WCo<sub>2</sub>Rh [No. 63] by r²SCAN -> mean atoms-in-molecules (AIM) charge on W 0.87 e, mean atoms-in-molecules (AIM) charge on Co -0.08 e, mean atoms-in-molecules (AIM) charge on Rh -0.70 e
SmCoGa<sub>5</sub> [No. 123] by r²SCAN -> stiffness matrix element C<sub>11</sub> 188 GPa, stiffness matrix element C<sub>12</sub> 40.4 GPa, stiffness matrix element C<sub>13</sub> 50.5 GPa, stiffness matrix element C<sub>33</sub> 186 GPa, stiffness matrix element C<sub>44</sub> 56.2 GPa, stiffness matrix element C<sub>66</sub> 56.1 GPa
KTl2SbI6 [R3] by r²SCAN+rVV10 -> formation enthalpy -0.73 eV atom⁻¹
AlBC [No. 187] by r²SCAN -> CIE L* 78, CIELAB a* 1, yellowness (b*) -5, C* (CIELAB color) 5
ThCr2Si2-type PrCo2Si2 [I4/mmm] by r²SCAN -> reflectance (λ = 450 nm) 38 %, reflectance (λ = 550 nm) 41 %, reflectance (λ = 633 nm) 42 %, reflectance (λ = 650 nm) 42 %
Li2BaP2O7 [C2/c] by r²SCAN -> modulus of rigidity 37.5 GPa, Young's modulus 93.5 GPa, Poisson's ratio 0.25, ρ 3.62 g/cc, bulk modulus 61.3 GPa, universal anisotropy 0.14
C13H13BrN2O4 [P-1] by HSE06 -> calculated band-gap energy 3.01 eV
K2SrCeF8 [I-4m2] by r²SCAN -> V/N 16.4 A^3/atom
KNaMnSe3 [P-1] by r²SCAN+rVV10 -> formation enthalpy -0.98 eV atom⁻¹
Cr<sub>3</sub>Pt<sub>12</sub>Al [No. 123] by r²SCAN -> V/N 14.8 A^3/atom
K<sub>2</sub>Cr<sub>2</sub>TiTe<sub>6</sub> [No. 12] by r²SCAN+rVV10 -> number of electrons in occupied 3p states per K atom 6.0, occupied K 3p band centre relative to E<sub>F</sub> -15.12 eV, number of electrons in occupied 3d states per Cr atom 4.8, occupied Cr 3d band centre relative to E<sub>F</sub> -2.58 eV, number of electrons in occupied 3d states per Ti atom 2.7, occupied Ti 3d band centre relative to E<sub>F</sub> -2.81 eV
Li<sub>7</sub>NbO<sub>6</sub> [No. 146] by r²SCAN shifted to the HSE06 gap -> refractive index for 589 nm light polarised normal to the c axis 1.87, refractive index for 589 nm light polarised parallel to the c-axis 1.91
MgRh3In2 [Cmmm] by r²SCAN -> interband ε<sub>2</sub> at 0.5 eV 22, interband ε<sub>2</sub> at 0.75 eV 20, interband ε<sub>2</sub> at 1 eV 24, interband ε<sub>2</sub> at 1.25 eV 26, interband ε<sub>2</sub> at 1.5 eV 22, interband ε<sub>2</sub> at 2 eV 19
HfCoPt<sub>2</sub> [No. 139] by r²SCAN -> density of states at the Fermi energy including spin-orbit interaction 0.43 per eV per atom, cohesive energy with SOC 6.07 eV atom⁻¹
BaCu<sub>4</sub>Si<sub>2</sub> [No. 140] by r²SCAN -> mean Ba Bader volume 23.5 Å³, mean Cu Bader volume 13.3 Å³, mean Si Bader volume 18.1 Å³
ScCuBeP<sub>2</sub> [No. 156] by r²SCAN -> magnitude of the Cu quadrupole coupling constant 6.90 MHz, Cu NQR frequency ν<sub>NQR</sub> (highest line) 3.45 MHz, main component V<sub>zz</sub> of the EFG tensor at Be -0.04 ×10²¹ V/m², η of the EFG at Be 0.00, magnitude of the Be quadrupole coupling constant 0.056 MHz, Be NQR frequency ν<sub>NQR</sub> (highest line) 0.028 MHz